{"formula": "Nb6CN2", "sg": "P-31m", "case": "(10-10) facet, film thickness 13.8 Å", "xc": "PET-OMat-S (machine-learned potential)", "surface energy [J/m2]": 2.38}
{"formula": "HgSnBi2", "sg": "Fm-3m", "case": "(1 1 0) facet, film thickness 10.8 Å", "xc": "DFT (r2SCAN)", "surface energy [J/m2]": 0.17}
{"formula": "Au2Al", "sg": "Cmc2_1", "case": "(0 1 0) facet, film thickness 8.9 Å", "xc": "HISS", "remark": "doubtful: it includes the strain energy of another functional's geometry", "surface energy [J/m2]": 1.24}
{"formula": "Pd3AuSn", "sg": "C2/c", "case": "(001) surface, 4.6 Å film", "xc": "DFT (r2SCAN)", "surface energy [J/m2]": 1.09}
{"formula": "Sr2Mg6Sn3", "sg": "P-62m", "case": "(10-10) facet, film thickness 14.9 Å", "xc": "hybrid DFT (HSE06)", "remark": "doubtful: it includes the strain energy of another functional's geometry", "surface energy [J/m2]": 0.61}
{"formula": "AgRu", "sg": "R-3m", "case": "(11-20) surface, 6.8 Å film", "xc": "CHGNet 0.3.0 (machine-learned potential)", "surface energy [J/m2]": 1.07}
{"formula": "BaNi3", "sg": "R-3m", "case": "(11-20) facet, film thickness 6.1 Å", "xc": "hybrid DFT (HSE06)", "remark": "doubtful: it includes the strain energy of another functional's geometry", "surface energy [J/m2]": 0.47}
{"formula": "SrMnTeO6", "sg": "P312", "case": "(11-20) surface, 7.6 Å film", "xc": "hybrid DFT (HSE06)", "surface energy [J/m2]": 1.26}
{"formula": "La2AsTe", "sg": "P4/mmm", "case": "(1 1 0) facet, film thickness 15.6 Å", "xc": "HSE03", "remark": "doubtful: it includes the strain energy of another functional's geometry", "surface energy [J/m2]": 0.45}
{"formula": "MoN2", "sg": "P-6m2", "case": "(11-20) surface, 8.7 Å film", "xc": "r2SCAN+SOC", "surface energy [J/m2]": 3.26}
{"formula": "Y6BSe3S2", "sg": "C2/m", "case": "(0 1 0) facet, film thickness 17.6 Å", "xc": "rev-vdW-DF2", "remark": "doubtful: it includes the strain energy of another functional's geometry", "surface energy [J/m2]": 1.10}
{"formula": "MgIn6Sn2", "sg": "P-3m1", "case": "(11-20) facet, film thickness 10.3 Å", "xc": "hybrid DFT (HSE06)", "remark": "doubtful: it includes the strain energy of another functional's geometry", "surface energy [J/m2]": 0.34}
{"formula": "HfSe", "sg": "I4_1md", "case": "(1 0 0) facet, film thickness 7.0 Å", "xc": "DFT (PBEsol)", "surface energy [J/m2]": 1.52}
{"formula": "Ca3Ni2Ga3", "sg": "C2/m", "case": "(0 1 0) facet, film thickness 10.2 Å", "xc": "MACE-MPA-0 (machine-learned potential)", "surface energy [J/m2]": 1.00}
{"formula": "ScHfZn2", "sg": "Fm-3m", "case": "(110) surface, 6.9 Å film", "xc": "DFT (LDA)", "remark": "doubtful: it includes the strain energy of another functional's geometry", "surface energy [J/m2]": 1.97}
{"formula": "V3Mo4", "sg": "I4/mmm", "case": "(1 0 0) facet, film thickness 6.1 Å", "xc": "BEEF-vdW", "remark": "doubtful: it includes the strain energy of another functional's geometry", "surface energy [J/m2]": 3.25}